DFT results

According to HSE, MnNi$_5$ in Cmmm (+3.38% shear strain between [100] and [010]) has a calculated band gap of 0.00 eV. According to rVV10, Zn$_2$LaPtGa in I4mm has a formation energy of -0.65 eV per atom. According to PET-OMAD-S+D3(BJ) (machine-learned potential), BiSb3Se6 in Cm (remark: without LO-TO splitting) has a highest zone-center phonon frequency of 206 cm⁻¹. According to HSE12s, Mo4Al3 in I4/mmm has a density of states within about 0.2 eV of the Fermi level of 0.486 states/eV per atom. According to PET-OMAD-S (machine-learned potential), CdHg$_2$Zn$_2$S$_5$ in R3m (remark: without LO-TO splitting) has a highest zone-center phonon frequency of 332 cm⁻¹. At the N12 level, NbIrCo$_2$ in P4/mmm (+1.6% biaxial strain in the (110) plane) shows a density of states within about 0.2 eV of the Fermi level of 0.849 states/eV per atom, a mean Fermi velocity of 3.104 10⁵ m/s, a Drude plasma energy (mean over directions) of 4.646 eV, a resistivity times mean free path, ρλ (mean over directions) of 9.787 10⁻¹⁶ Ω m², an energy relative to the unstrained cell of 9.400 meV/atom and a mean in-plane stress, positive in tension of 7.950 GPa. At the PET-MAD-S 1.6 (machine-learned potential) level, Ag$_4$In in C2/m (remark: doubtful; without LO-TO splitting) shows a highest zone-center phonon frequency of 136 cm⁻¹. According to vdW-DF2, stannite Ag$_2$CdSnSe$_4$ has a volume of 31.7 Å³ per atom. According to r²SCAN, Cd$_5$PbSSe$_5$ in R3 (on the lattice of Cd5HgSSe5) has a mean distance to the nearest neighbour of 2.609 Å and a mean distance from the Pb site to its 4 nearest neighbours of 2.880 Å. According to DFT-LDA, MnFeInGa in Pmmm has a net magnetic moment of 1.08 μB per atom. At the MACE-MPA-0+D3(BJ) (machine-learned potential) level, Bi2Sb2SSeTe4 in Cm (+2% uniaxial strain along [001]) (remark: without LO-TO splitting) shows a highest zone-center phonon frequency of 209 cm⁻¹. At the GGA-PBEsol level, Na2PdS2 in Cmc21 shows a transverse speed of sound in a polycrystal of 2.123 km/s and an elastic Debye temperature of 262.2 K. At the WC+SOC level, HfCuZn in P$\bar{6}$m2 shows a calculated band gap of 0.00 eV. According to HSE, Sr$_2$CuO$_4$ in I4/mmm (at 4 GPa) has a lowest optical phonon at the zone centre (negative if imaginary) of 129.7 cm⁻¹. At the r²SCAN+D3(BJ) level, Fr$_2$Li$_2$Hg$_2$Te$_3$Se in C2 (remark: doubtful: it includes the strain energy of another functional's geometry) shows a formation energy of -0.93 eV per atom. According to HSE06+D3(BJ), NbTaS3Te in P3m1 has a volume of 19.6 Å³ per atom.